Calculated properties

crystal & symmetry & system & functional & result \\
\hline
PtTlBi & F-43m & wavelength: 633, thickness: 10 & GGA-PBEsol & spectrally averaged (700–1350 nm) volume-normalised absorption of a small nanosphere in water 3.3 μm² per μm³; ⟨ε$_2$^inter⟩ (λ = 800–2500 nm) 38.0 \\
NbMo$_2$Ga intermetallic & P4$_2$/mmc & - & r²SCAN & spectrally averaged (700–1350 nm) volume-normalised absorption of a small nanosphere in water 3.5 μm² per μm³; spectrally averaged (400–700 nm) volume-normalised absorption of a small nanosphere in water 8.9 μm² per μm³ \\
LuMg$_2$Ni intermetallic & Cmcm & - & r²SCAN & spectrally averaged (700–1350 nm) volume-normalised absorption of a small nanosphere in water 3.6 μm² per μm³; spectrally averaged (400–700 nm) volume-normalised absorption of a small nanosphere in water 16.5 μm² per μm³ \\
RbCdIn6 & P4/mmm & - & r2SCAN+rVV10 & spectrally averaged (700–1350 nm) volume-normalised absorption of a small nanosphere in water 3.4 μm² per μm³; spectrally averaged (400–700 nm) volume-normalised absorption of a small nanosphere in water 14.8 μm² per μm³ \\
SrPtCd & Pnma & - & r²SCAN & spectrally averaged (700–1350 nm) volume-normalised absorption of a small nanosphere in water 6.8 μm² per μm³; spectrally averaged (400–700 nm) volume-normalised absorption of a small nanosphere in water 21.0 μm² per μm³ \\
Heusler LuNi2Sn & Fm-3m & - & r2SCAN+rVV10 & spectrally averaged (700–1350 nm) volume-normalised absorption of a small nanosphere in water 5.8 μm² per μm³; spectrally averaged (400–700 nm) volume-normalised absorption of a small nanosphere in water 19.7 μm² per μm³ \\
SrCa3Pd & Pm-3m & wavelength: 633, thickness: 10 & GGA-PBEsol & spectrally averaged (700–1350 nm) volume-normalised absorption of a small nanosphere in water 6.9 μm² per μm³; ⟨ε$_2$^inter⟩ (λ = 800–2500 nm) 30.0 \\
BaGa$_3$Sn intermetallic & I4mm & - & r²SCAN & spectrally averaged (700–1350 nm) volume-normalised absorption of a small nanosphere in water 4.3 μm² per μm³; spectrally averaged (400–700 nm) volume-normalised absorption of a small nanosphere in water 11.2 μm² per μm³ \\
CaMgCu intermetallic & Pnma & - & r2SCAN+rVV10 & spectrally averaged (700–1350 nm) volume-normalised absorption of a small nanosphere in water 3.5 μm² per μm³; spectrally averaged (400–700 nm) volume-normalised absorption of a small nanosphere in water 29.1 μm² per μm³ \\
strontium palladium cadmium arsenide (Sr$_3$Pd$_3$CdAs$_4$) & Pmmm & - & r²SCAN & spectrally averaged (700–1350 nm) volume-normalised absorption of a small nanosphere in water 9.3 μm² per μm³; spectrally averaged (400–700 nm) volume-normalised absorption of a small nanosphere in water 15.2 μm² per μm³ \\
NbMo2Al & P42/mmc & wavelength: 633, thickness: 10 & GGA-PBEsol & spectrally averaged (700–1350 nm) volume-normalised absorption of a small nanosphere in water 3.5 μm² per μm³; ⟨ε$_2$^inter⟩ (λ = 800–2500 nm) 61.6 \\
antimony arsenide & R3m & - & r2SCAN+rVV10 & spectrally averaged (700–1350 nm) volume-normalised absorption of a small nanosphere in water 2.5 μm² per μm³; spectrally averaged (400–700 nm) volume-normalised absorption of a small nanosphere in water 7.2 μm² per μm³ \\